Simulation summary

| Formula | Space group | Case | Theory | Remark | Result |
|---|---|---|---|---|---|
| Ni3Sn2Sb2 | Cm | (010) surface, 10.1 Å film | GGA-PBEsol | - | density of states N(E) averaged over approximately EF ± 0.2 eV 0.524 states/eV per atom |
| LaYAgZn(110) surface | #99 | 7.7 Å film | EV93 | doubtful | density of states N(E) averaged over approximately EF ± 0.2 eV 1.035 states/eV per atom |
| ZrNb2MoN4(11-20) surface | #156 | 7.5 Å film | GGA-PBEsol | - | density of states N(E) averaged over approximately EF ± 0.2 eV 0.508 states/eV per atom |
| CuPS | Pnma | (010) surface, 8.8 Å film | HSE | - | density of states N(E) averaged over approximately EF ± 0.2 eV 0.209 states/eV per atom |
| Zn2Ga2Al3(100) surface | #12 | 11.4 Å film | HSE | - | density of states N(E) averaged over approximately EF ± 0.2 eV 0.307 states/eV per atom |
| LaYInGa(110) surface | #216 | 7.9 Å film | GGA-PBEsol | - | density of states N(E) averaged over approximately EF ± 0.2 eV 1.226 states/eV per atom |
| La2NiAu2(010) surface | #12 | 4.0 Å film | r²SCAN+rVV10 | - | density of states N(E) averaged over approximately EF ± 0.2 eV 0.723 states/eV per atom |
| CrPd4Au4(110) surface | #139 | 11.9 Å film | BEEF-vdW | not the ground state | density of states N(E) averaged over approximately EF ± 0.2 eV 0.692 states/eV per atom; near-EF spin polarization 45.96 %; largest local spin magnetic moment μ_spin 3.365 Bohr magnetons |